Computed values

[Boltzmann equation in r²SCAN] SnHf3O8 [P1], temperature: 300: κ_l,avg (300 K, phonon BTE, r2SCAN) = 6.88 W m-1 K-1, smallest principal value of the lattice thermal conductivity tensor at 300 K calculated with the r²SCAN functional = 5.84 W m-1 K-1, highest-to-lowest directional ratio of lattice thermal conductivity κ_l at 300 K obtained by solving the BTE with r2SCAN force constants = 1.31, r2SCAN BTE mode-averaged phonon linewidth normalized by frequency at 300 K = 1.72 %, Wigner coherence term as a fraction of the total lattice thermal conductivity at 300 K (r2SCAN, Boltzmann transport) = 4.71 %
[r2SCAN meta-GGA] Ga2BaB2O7(110) surface [Cmcm]: surface energy per unit area = 0.88 J m-2
[HSE06 hybrid DFT] Cd2MoO7Se [P21]: calculated electronic band gap = 5.08 eV
[r²SCAN+U] Li4NiP2O8 [P21/c] (remark: the magnetic order is undecided): highest magnetic moment on any atom = 1.69 Bohr magnetons, magnetic polarization J = 0.00 T, energetic preference for ferromagnetism over the lowest-lying alternative ordering = 0.0 meV per magnetic atom
[r²SCAN+rVV10] BiSrO2Cl [Cmcm]: magnetic moment = 0.00 Bohr magnetons per atom
[a photodiode's simulation (drift-diffusion, with HSE06's gap and AMSET on r²SCAN's bands)] WPb2O5 [P21/c]: photodetector bandwidth = 0.28 GHz, bandwidth × quantum efficiency = 0.28 GHz, saturation photocurrent density = 34.5 A/cm², quantum efficiency η at λ = 248 nm = 100 %
[r2SCAN meta-GGA] Pb2Y [I41/amd]: bulk modulus B_0 = 57 GPa
[r2SCAN meta-GGA] rock-salt beryllium oxide: magnetic moment = 0.00 Bohr magnetons per atom